Q: What does HSE06 on r2SCAN geometries give for an O atom (bonded to 2 In and 2 Zn; 2.97 Å from the defect) at interstitial H (charge +1; as a hydroxyl; nearest metals Zn at 2.4 Å, Zn at 2.5 Å, Zn at 2.6 Å, In at 2.8 Å and In at 3.6 Å) in In-Ga-Zn oxide (amorphous, 4:2:3 metal atomic ratio) (remark: such values missed their lab check; a learned potential made the glass; includes a lasting rearrangement of the glass; the sign means little, as η is near 1)?
A: The ¹⁷O quadrupole coupling C_Q (eQV_zz/h) is -2.50 MHz.

Q: What does r2SCAN+rVV10 on rescaled r2SCAN geometries give for the bound H–vacancy pair, with the vacancy on the Zr site, in zirconium disilicide (ZrSi2) (space group #63) (H neighboring 1 Si and 1 Zr, vacancy creation included, reference states: H2(g) for added H, elemental zirconium for removed Zr) (remark: not checked against measurements)?
A: The solution energy without ZPE correction is 4.21 eV.

Q: What does r2SCAN+rVV10//rev-vdW-DF2 give for the cyclo[C(CH2CH3)CH2CH2CH2CH2] surface species on cobalt (0001) (remark: the same calculation in rev-vdW-DF2 missed its lab check)?
A: The formation energy (reference species: CH4(g), H2(g)) is 5.64 eV.

Q: What does r2SCAN+rVV10 give for SiHCl3 adsorbed at the fluorinated (10-10) face of wurtzite ZnO, 11.9 F per square nanometre (molecularly adsorbed at 0.75 per nm²) (remark: not checked against measurements; the surface is metastable, as it has a lower form; at best metastable, as a reacted form is lower in r2SCAN+rVV10)?
A: The electronic adsorption energy ΔE_ads, exothermic negative is -0.55 eV.

Task: estimate the r2SCAN+rVV10 result for the band of the antisymmetric deformation of GeH3 bonded to Ge (4 modes per cell) at the reacting site after the step Ge2H6(g) → GeH3* + GeH3* (at neighbouring atoms of two dimers in one row (bare Ge and bare Ge)) on H/Si(001)-(2×1) (fully covered apart from the reacting sites) (lateral cell size 2.4 nm²) (remark: the product may have lower forms).
Answer: harmonic vibrational frequency of the band's lowest mode 867 cm^-1, max. harmonic freq. in the band 882 cm^-1, harmonic frequency (E ⊥ surface) 881 cm^-1 and harmonic IR band position for light polarized parallel to the surface 873 cm^-1

Task: estimate the DD-RSH-CAM result for Si on Ba's site in tetragonal BaTiO3 (space group P4mm) (remark: the perfect host is probably unstable at 0 K).
Answer: ZPL position for hole capture by a center of charge +1 3.61 eV, lattice reorganization energy λ (h⁺ capture, initial q = +1) 1.60 eV, mean phonon energy ħω for hole capture at q = +1 67 meV, lower bound on the electron–phonon coupling strength (Huang–Rhys S) for hole capture at defect charge +1 24.0, classical energy barrier for hole capture by multiphonon emission at charge +1 0.63 eV and photoluminescence peak energy for radiative recombination of a valence-band hole with the defect in charge state +1 2.01 eV

Q: What does r2SCAN+rVV10 give for a free-standing (110) film of 10 cation layers cut from zinc blende (F-43m) AlN (indexed using lattice parameters 4.4, 4.4 and 4.4 Å, 2×2 simulation cell, 3 H2O per 54 Å² added to each of the two surfaces) (remark: not checked against measurements)?
A: The expansion (+) or contraction (−) of the 1–2 cation layer spacing relative to bulk (numbering starts at the outermost layer, both faces averaged) is 2.7 %, the expansion (+) or contraction (−) of the 2–3 cation layer spacing relative to bulk (numbering starts at the outermost layer, both faces averaged) is -1.1 %, the expansion (+) or contraction (−) of the 3–4 cation layer spacing relative to bulk (numbering starts at the outermost layer, both faces averaged) is 0.6 %, the expansion (+) or contraction (−) of the 4–5 cation layer spacing relative to bulk (numbering starts at the outermost layer, both faces averaged) is -0.3 % and the expansion (+) or contraction (−) of the 5–6 cation layer spacing relative to bulk (numbering starts at the outermost layer, both faces averaged) is 0.3 %.

Task: estimate the DFT-LDA result for dual cation-doped m-ZrO2 (P21/c) with Y on 6.25% and Sc on 6.25% of cation sites and charge-compensating vacancies on 3.12% of O sites (zero pressure, one Zr28Y2Sc2O62 SQS) (remark: not checked against measurements).
Answer: tr(ε∞)/3 5.12

Task: estimate the r²SCAN result for Cu in an interstitial position in monoclinic zirconium dioxide (space group #14).
Answer: net atomic charge of Cu from Bader analysis, defect charge state +3 1.20 e, net atomic charge of Cu from Bader analysis, defect charge state +2 1.05 e, net atomic charge of Cu from Bader analysis, defect charge state +1 0.66 e and net atomic charge of Cu from Bader analysis, defect charge state -1 0.05 e

Task: estimate the r2SCAN+rVV10//rev-vdW-DF2 result for the reaction SiHOH* → OH* + SiH* on Mo/Si-terminated tetragonal MoSi2(110) (remark: the same calculation in rev-vdW-DF2 missed its lab check).
Answer: activation barrier relative to the adsorbed reactant 1.21 eV

Task: estimate the r2SCAN + Landauer transport result for fluorite CoSi2 Σ11 (113)[1-10] STGB containing Cl substituted for Si (GB solute coverage = 1.07 atoms nm⁻²) (remark: this method missed its lab check on pure metals' clean boundaries; may not be converged).
Answer: solute contribution to the specific grain boundary resistance 0.13 fΩ m², specific resistance (resistance × area) 2.11 fΩ m², electron reflection coefficient R (mean) 62.9 % and ballistic Landauer conductance per unit area 0.2976 ×10¹⁵ S/m²

Task: estimate the r2SCAN+rVV10 result for bilayer ZrSe2 in antiparallel alignment as it slides from the AbC AcB to the AbC BaC configuration (+2% in-plane biaxial strain, sites labeled bottom to top, uppercase for anions and lowercase for cations) (remark: not checked against measurements).
Answer: peak interlayer shear stress τ_max 236 MPa, 2D elastic stiffness c11 (single layer) 63.9 N/m and 2D elastic stiffness c12 (single layer) 9.6 N/m